TiAu4 (I4/m), (101) surface, 10.1 Å film; PET-OMat-S (machine-learned potential); surface energy γ: 1.4 J m⁻²
trigonal rubidium tin indium chloride RbSnInCl6(11-20) surface (P312, trigonal), thickness t = 14.1 Å; DFT-r2SCAN; surface energy γ: 0.1 J m⁻²
monoclinic ordered K0.4Li0.6Br(010) surface (C2/m, monoclinic), thickness t = 8.4 Å; r²SCAN+D4; surface energy γ: 0.3 J m⁻²
SrCa2In2Ge (Cmcm), (010) surface, 5.8 Å film; rev-vdW-DF2 (remark: doubtful: it includes the strain energy of another functional's geometry); surface energy γ: 0.5 J m⁻²
tetragonal potassium gold iodide K5AuI4(001) surface (I4/mmm, tetragonal), thickness t = 17.3 Å; HSEsol (remark: doubtful: it includes the strain energy of another functional's geometry); surface energy γ: 0.1 J m⁻²
tetragonal Pt-Pd-Au compound PtPd3Au2(101) surface (P4/mmm, tetragonal), thickness t = 13.6 Å; DFT-PBEsol; surface energy γ: 1.7 J m⁻²
tetragonal CaBiO2I(100) surface (I4mm, tetragonal), thickness t = 8.0 Å; DFT (LDA); surface energy γ: 0.7 J m⁻²
Mn2AlSi (I4/mmm), (100) surface, 3.7 Å film; DFT-PBEsol; surface energy γ: 1.9 J m⁻²